Calculated properties

FeHf2ZrN5 (space group P63/mmc); r2SCAN meta-GGA; largest atomic moment: 3.01 μB; magnetisation: 0.00 T; size of the spin polarisation at Fermi level: 0.00 %; lead of parallel spins over the best other order: -391 meV per magnetic atom
orthorhombic CoB (cobalt monoboride) (space group Pnma), (210) surface plane; PET-MAD; adsorption energy of whole H2 by a learned potential, which relaxed the structures: -0.59 eV